DFT results

B3LYP-D4/C-PCM gives the intermediate in the aqueous cleavage of the In-O bond of In(OH)2(H2O)-OZn(OH)(H2O)2 (a cluster model of an oxide of In, Ga, Zn or Sn, such as IGZO or ITO) by H3PO4 (3 further explicit waters, etchant at 1 mol/L, a path on which the metal first binds the new group; at this point: with the bond whole and a new group other than water on the metal) an In-O bond distance (bond to the leaving group) of 2.184 Å.

B3LYP-D4/C-PCM gives the first transition state encountered when aqueous Cl⁻ breaks the In-O bond of In(OH)$_{2}$(H$_{2}$O)-OIn(OH)$_{2}$(H$_{2}$O) (a cluster representing In$_{2}$O$_{3}$) (3 further explicit waters, etchant at 1 mol/L, a path on which the metal first binds the new group; at this point: In-Cl forms) an In-O bond distance (bond to the leaving group) of 2.109 Å, an imaginary frequency (absolute value) of 47 1/cm, a length of the partially formed In-Cl bond of 3.379 Å and a ∠(incoming group···central atom–leaving group) of 66 deg.

B3LYP-D4/C-PCM predicts that the In(OH)$_{2}$(H$_{2}$O)-OIn(OH)$_{2}$(H$_{2}$O) cluster model of In$_{2}$O$_{3}$ at the second transition state of In–O cleavage by HF(aq) with H$_{3}$O⁺(aq) (3 further explicit waters, etchant at 1 mol/L, its parts already together, a path on which the metal first binds the new group; at this point: 2 H transfers) has an In-O bond distance (bond to the leaving group) of 2.301 Å and an imaginary frequency (absolute value) of 563 1/cm.

ωB97X-D3(BJ) gives the gas-phase protolysis In(CH3O)2Cl + CH3OH → In(CH3O)3 + HCl a new In–O bond length in the first product of 1.97 Å, a BO_Mayer(In–O) of the new bond in product 1 of 0.96, a Hirshfeld charge q(In) in the first product of 0.81 e, a length of the new hydrogen–chlorine bond in the second reaction product of 1.28 Å and a Mayer bond index for the H-Cl bond formed in the second product of 0.99.